DFT results

bare tetragonal W2N(001), of the β-Mo2N type, ordered monolayer of the thiol C12H26S (R-SH → RS* + ½ H2, R = dodecyl) by r2SCAN+rVV10 on rev-vdW-DF2 geometries (remark: this kind of calculation missed its lab check) => energetically most favourable coverage on a per-molecule basis, of 3.64 and 5.46 3.64 molecules/nm²
α-GeSe (space group Pnma), Ba on Ge's site by DD-RSH-CAM => stable dopant charge state q (the only one) 0.00 e
Si(111)–OH at 100% coverage of the Si atop sites, band of the Si-O stretch of O bonded to Hf and Si (mixed with the bend of OH bonded to Si; one mode per cell) at the reacting site after the step O-H* + HfCl4 → O-HfCl3* + HCl, 1.2 nm² surface cell by r2SCAN+rVV10 (remark: not checked against measurements; an idealized termination; the product may have lower forms) => integrated IR absorption intensity per cell, polarised along the surface normal 190 km/mol
surface step Ti(N(CH3)2)2(NH3)Cl2* → Ti(N(CH3)2)2(NH2)Cl2* + H* on the mixed N/Ti-terminated TiN(100) surface by harmonic transition-state theory on rev-vdW-DF2 (remark: this method missed its lab check on barriers) => log10 k_fwd (s⁻¹) at 200 °C -0.7, log10 k_fwd (s⁻¹) at 300 °C 1.5, log10 k_fwd (s⁻¹) at 400 °C 3.1, log10 of the reverse rate constant in s⁻¹ at 300 °C, per site at unit coverages 4.8